First-principles data

formula, space group, system, method, remark, formation enthalpy [eV atom⁻¹]
Pd2NiPtSi2, "P2_1/m, monoclinic", "superlattice, 2/2 stacking", r2SCAN+rVV10, -, -0.66
La2Y2GePTe2, "Cmm2, orthorhombic", "superlattice, 2/2 stacking", DFT-r2SCAN, -, -1.54
HfMn2As2, "I4/mmm, tetragonal", -, revTPSS, doubtful: it includes the strain energy of another functional's geometry, -0.34
Pt2Ge2TeSe, "P2_1, monoclinic", "superlattice, 2/2 stacking", DFT-HSE06, -, -0.60